Task: estimate the G0W0@ωB97X-D3(BJ)//ωB97X-D3(BJ) result for gaseous NiH(dmamp) (name: (1-dimethylamino-2-methyl-2-propoxo)hydridonickel) (remark: not checked against measurements).
Answer: negative of the energy of occupied level 37 relative to vacuum, counted from the highest, degenerate levels grouped 20.6 eV, negative of the energy of occupied level 38 relative to vacuum, counted from the highest, degenerate levels grouped 22.3 eV, negative of the energy of occupied level 39 relative to vacuum, counted from the highest, degenerate levels grouped 23.0 eV, negative of the energy of occupied level 40 relative to vacuum, counted from the highest, degenerate levels grouped 23.7 eV, negative of the energy of occupied level 41 relative to vacuum, counted from the highest, degenerate levels grouped 24.5 eV and negative of the energy of occupied level 42 relative to vacuum, counted from the highest, degenerate levels grouped 29.0 eV